{"compound": "amorphous In-Ga-Zn oxide (In:Ga:Zn = 1:4:1)", "system": "Ga atom (neighbours O at 1.87, 1.88, 2.03 and 2.08 Å; H at 1.56 Å; nearest metal Ga at 2.90 Å; 1.56 Å from the defect) at an O vacancy holding one H (charge -1; as H on metal; the missing O was bonded to 3 Ga; nearest metals Ga at 1.5 Å, Ga at 1.6 Å, Ga at 2.1 Å, Ga at 2.7 Å and Ga at 3.4 Å)", "method": "LAK ΔSCF on r2SCAN geometries", "remark": "not checked against measurements; a learned potential made the glass; metals trap two of the electrons, and in HSE06 such forms are almost never as stable as charge +1; without the cell's charged background, about 0.2 eV higher per unit of positive charge", "Ga 2p XPS binding energy shift vs. the mean over Ga atoms in the defect-free film [eV]": -0.46}
{"compound": "amorphous In-Ga-Zn oxide (In:Ga:Zn = 4:2:3)", "system": "Ga atom (neighbours O at 1.79, 1.93, 1.99, 2.00 and 2.02 Å; nearest metal Ga at 2.92 Å), defect-free, quenched sample 4", "method": "HSE06 ΔSCF on r2SCAN geometries", "remark": "not checked against measurements; a learned potential made the glass", "Ga 2p XPS binding energy shift vs. the mean over Ga atoms in the defect-free film [eV]": -0.40}